Calculated properties

PBEsol ΔSCF on r2SCAN+rVV10 geometries run on bare, unpassivated (110) RuAl, surface Ru atom (bonded to H, 6 Al and 4 Ru; level with the adsorbate-free surface's top heavy atom) beside intact adsorbed dicobalt hexacarbonyl tert-butylacetylene, surface coverage 1.00 nm⁻² (remark: its lab check passed, but had no case like this; partly dissociated, with a bond stretched by over 18%; at best metastable, as a reacted form is lower) finished: Ru 3d5/2 binding energy shift relative to the substrate peak = -0.08 eV